1. W2GeSi3 (No. 12): SevenNet-0 (machine-learned potential) bulk elastic modulus 191 GPa